With DFT (r2SCAN), we obtain for Ni8PdSc3 (R3m) a μ_0M of 0.13 T and a Fermi-level spin polarization of -46 %. In the lab, FeGe (B20, P213) shows a saturation moment per atom of 0.5 μB (bulk, field-saturated helimagnet). With DFT (r2SCAN), we obtain for iron germanide (Pnma) a μ_0M of 0.85 T and a Fermi-level spin polarization of -14 %. Calculations on Cl8Co2PbTl (R-3) with r2SCAN+U+rVV10 yield a μ_0M of 0.25 T and a Fermi-level spin polarization of 5 %. Calculations on Mn5PdS8 (F-43m) with DFT (r2SCAN) yield a μ_0M of 0.41 T and a Fermi-level spin polarization of 91 %. Calculations on Cr5Fe7Y (Imm2) with DFT (r2SCAN) yield a μ_0M of 0.86 T and a Fermi-level spin polarization of -21 %. Calculations on Fe3S8 (R-3) with DFT (r2SCAN) yield a μ_0M of 0.14 T and a Fermi-level spin polarization of -100 %. With DFT (r2SCAN), we obtain for Mn2NbRh3 (Cmmm) a μ_0M of 1.28 T and a Fermi-level spin polarization of 34 %. With DFT (r2SCAN), we obtain for Co2MnS4 (Imma) a μ_0M of 0.10 T and a Fermi-level spin polarization of 97 %. Calculations on F5GdRa (C2/c) with DFT (r2SCAN) yield a μ_0M of 0.72 T. Calculations on CaO8V4 (C2/m) with r2SCAN+U yield a μ_0M of 0.42 T. With r2SCAN+rVV10, we obtain for C20H22N2NiO10S2 (P-1) a μ_0M of 0.042 T. Calculations on CuSr6Zn (Amm2) with DFT (r2SCAN) yield a μ_0M of 0.001 T and a Fermi-level spin polarization of 4 %. With DFT (r2SCAN), we obtain for Ni3Pd2Pt3 (C2/m) a μ_0M of 0.47 T and a Fermi-level spin polarization of -49 %. Calculations on GaSi2Y5 (I4/mcm) with DFT (r2SCAN) yield a μ_0M of 0.028 T and a Fermi-level spin polarization of -15 %. With r2SCAN+rVV10, we obtain for KMgPuCl6 (P-31c) a μ_0M of 0.22 T. With DFT (r2SCAN), we obtain for K2NaO8 (P-1) a μ_0M of 0.34 T.